DFT results

the reaction Ru(cod)(CO)3* → Ru(cod)(CO)2* + CO* on Ru(0001) precovered with 7.5 NH per nm² (1.59 nm² cell, cod: 1,5-cyclooctadiene) was studied in r2SCAN+rVV10//rev-vdW-DF2 (remark: the same calculation in rev-vdW-DF2 missed its lab check on clean surfaces' barriers; the layer has a lower arrangement that the search missed; the clean surface's value is doubtful), where its energy of the transition state less that on the clean surface, both relative to the gas equals 0.94 eV.

Within RPBE//rev-vdW-DF2, the conversion of adsorbed Rh(acac)3 into adsorbed Rh(acac)2 plus adsorbed acac on Rh(211) covered beforehand with 0.6 CH3 per nm² (1.78 nm² cell, acac: acetylacetonate) (remark: DFT didn't follow the whole path; the clean surface's value is doubtful) is found to have an energy of the transition state less that on the clean surface, both relative to the gas of -0.44 eV.

Within RPBE//rev-vdW-DF2, the splitting of surface-bound (CH3)3CNH2 into surface-bound CH3C(CH2)(CH3)NH2 and H on the molybdenum (110) surface already carrying 2.3 cyclopentadienyl ligands per square nanometer (1.75 nm² surface supercell) (remark: the clean surface's cell may differ in width) is found to have an energy of the transition state less that on the clean surface, both relative to the gas of 0.93 eV.

the reaction Si3H8* → SiH3SiH2* + SiH3* on Si-terminated tetragonal MoSi2(112) precovered with 9.7 CO per nm² (1.24 nm² cell) was studied in RPBE//rev-vdW-DF2 (remark: the layer has a lower arrangement that the search missed; the surface itself rearranges; counts from the reactant's rearranged layer; may include a further rebuilding of the surface; only an estimate, as no saddle converged; it binds differently on the clean surface), where its energy of the transition state less that on the clean surface, both relative to the gas equals 2.36 eV.